{"compound": "I-42d ZnSnSb2(110) on F-43m AlSb(110)", "method": "r2SCAN+rVV10", "ideal work of separation [J m-2]": 1.40, "minimum film–substrate interatomic distance [Å]": 2.61, "potential energy step across the interfacial dipole layer [eV]": 0.03}
{"compound": "I-42d CuGaS2(101) on Fm-3m SrF2(110)", "method": "r2SCAN+rVV10", "work of separation W_sep [J m-2]": 0.61, "shortest distance across the interface [Å]": 1.84, "dipole potential step across the interface [eV]": 1.82}